First-principles data

Crystal & Case & Theory & Energy of the S = 0 state relative to the S = 1 state [kJ/mol] \\
\hline
gaseous Ni(C12H28NP2Se2)2 (C12H28NP2Se2 has SMILES CC(C)P(=[Se])(N=P([Se-])(C(C)C)C(C)C)C(C)C) & from the crystal with space group P-1, 2 formula units per primitive cell & r²SCAN on an unrelaxed geometry taken from a crystal & 100 \\
gaseous Ni(C14H23)2 (C14H23 has SMILES CC(C)c1cc(C(C)C)c(C(C)C)[cH-]1) & from the crystal with space group P-1, 1 formula unit per primitive cell & r²SCAN on an unrelaxed geometry taken from a crystal & 91 \\
gaseous Ni(tmeda)(acac)2 & from the crystal with space group Pc, 2 formula units per primitive cell & r²SCAN on an unrelaxed geometry taken from a crystal & 176 \\